First-principles data

We ran r²SCAN+rVV10 on nitronium tetranitratoaurate (102̄) (space group P2₁/c, No. 14) and found that its specific surface energy is 0.28 J/m². When lanthanum(III) molybdate (110) (space group C2/c, No. 15) is calculated with r2SCAN meta-GGA, the specific surface energy is 0.47 J/m². We ran r2SCAN meta-GGA on Mg₃ZnS₄ (100) (space group Pmn2₁, No. 31) and found that its specific surface energy is 0.60 J/m². When Ca₂TiO₄ (101) (space group Pbam, No. 55) is calculated with r2SCAN meta-GGA, the specific surface energy is 0.92 J/m². We ran r2SCAN meta-GGA on HfNbGe (112) (space group Pnma, No. 62) and found that its specific surface energy is 2.19 J/m². When the (121) surface of YCu2 (space group Imma) is calculated with r2SCAN meta-GGA, the specific surface energy is 1.23 J/m². We ran r²SCAN+rVV10 on the (110) surface of A15 Ti3Ir (space group Pm-3n) and found that its specific surface energy is 2.45 J/m². When NbRhSi (112) (space group Pnma, No. 62) is calculated with r2SCAN meta-GGA, the specific surface energy is 2.44 J/m². We ran r²SCAN+rVV10 on Be₂SnGeP₄ (100) (space group I4̄, No. 82) and found that its specific surface energy is 1.28 J/m². When aluminum antimonide (210) is calculated with r2SCAN meta-GGA, the specific surface energy is 0.87 J/m². When MgSnAsP (010) (space group Cc, No. 9) is calculated with r2SCAN meta-GGA, the specific surface energy is 0.71 J/m². When the (331) surface of Fe2HfAl (space group Fm-3m) is calculated with r2SCAN meta-GGA, the specific surface energy is 2.07 J/m².